tetragonal RbCl2F(110) surface [No. 123], 16.8 Å film by HSE06 → calculated E_gap 4.2 eV
orthorhombic SbTaO4 [No. 52], nitrogen at the oxygen position (2-fold site), 3.12% N by LAK → total spin moment per cell 1 μB, max. atomic spin moment m_s 0.571 μB
In2Se [P63/mmc], neutral Se vacancy, 24-atom cell by optB88-vdW → N(E) within ~0.4 eV of E_F 0.336 states/eV per atom
Ti3MoC3 [Cmcm], (001) surface, 4.3 Å film by BEEF-vdW (remark: doubtful: it includes the strain energy of another functional's geometry) → surface energy per unit area 1.8 J/m^2
monoclinic ordered Mg0.25Cd0.75Te [No. 6], indium at the cadmium position (site 3 of 3), 1 in 12 by HSE06 (remark: doubtful) → total spin moment per cell 1 μB
Y5Sc3Sb8 [R-3m], neutral Sc-on-Y antisite (site 1 of 3), 32-atom cell, from the pure elements by HSE06 (remark: doubtful: it includes the strain energy of another functional's geometry) → formation enthalpy 0.5 eV
tetragonal ZrTiCu [No. 129], hafnium at the titanium position, 1 in 8 by r2SCAN-L → N(E) within ~0.4 eV of E_F 0.783 states/eV per atom
orthorhombic TiTaMo4 [No. 65] by r²SCAN → lattice constant a 4.469 Å, cell length b 9.612 Å, lattice constant c 4.467 Å
BaSr2Cu [R3m], neutral Sr-on-Ba antisite, 28-atom cell by r2SCAN+rVV10 → N(E) within ~0.4 eV of E_F 1.001 states/eV per atom
cubic Mg2Rh6C [No. 225] by r2SCAN-L → N(E) within ~0.4 eV of E_F 0.768 states/eV per atom
tetragonal IrZnGa4 [No. 140], neutral hydrogen in an interstitial position, 24-atom cell by r²SCAN → maximum host-atom displacement 0.226 Å
monoclinic Ca2CrTaO6 [No. 12], lead at the chromium position, 1 in 4 by N12 (remark: not the ground state; doubtful: the moment doesn't fit the electron count, so bands are partly filled on this k-mesh) → total spin moment per cell 9.108 μB, max. atomic spin moment m_s 2.692 μB
rhombohedral nickel(II) telluride (NiTe) [No. 160], sheet, 1 layer by mBEEF → N(E) within ~0.2 eV of E_F 0.823 states/eV per atom
FeAuSb4 [P21/c] by MACE-MPA-0 (machine-learned potential) → volume 23 Å³ per atom
tetragonal TlCuS [No. 129], sheet, 2 layers by rVV10 → electron affinity χ 2.8 eV
tetragonal Sr2IrCoSi2 [No. 115], platinum at the iridium position, 1 in 4 by r2SCAN+rVV10 → ΔE_sub 0.0 eV
orthorhombic AgSn2Se3(010) surface [No. 71], 8.6 Å film by PBEsol → N(E) within ~0.2 eV of E_F 0.407 states/eV per atom
monoclinic RuCo2Ni2Al5 [No. 8], rhodium at the cobalt position (14-fold site), 1 in 6 by HSE06 → N(E) within ~0.4 eV of E_F 0.177 states/eV per atom, near-E_F spin polarization 3.47 %, total spin moment per cell 6.909 μB, max. atomic spin moment m_s 1.558 μB
tetragonal BaAuAl2Ge [No. 107] by PET-MAD-S 1.6 (machine-learned potential) → enthalpy of formation -0.6 eV/atom
NdTeCl, (001) film, about 8 Å thick, with Se for the outermost Te by PBEsol → max. atomic spin moment m_s 3.032 μB
GaBP2 [P-4m2], neutral Kr interstitial, 32-atom cell by r²SCAN → maximum host-atom displacement 1.953 Å
trigonal Hf2TaS5Te [No. 156], neutral hafnium-on-tantalum antisite, 36-atom cell, from the pure elements by HSE06+D3(BJ) (remark: doubtful: it includes the strain energy of another functional's geometry) → formation enthalpy -2.3 eV
tetragonal Mg5Ag4Cu [No. 123], zinc at the silver position (8-fold site), 1 in 16 by r2SCAN+rVV10 → N(E) within ~0.4 eV of E_F 0.258 states/eV per atom
Ba2VPO7 [Cm], neutral H interstitial, 33-atom cell by r²SCAN → total spin moment per cell 1 μB, max. atomic spin moment m_s 0.732 μB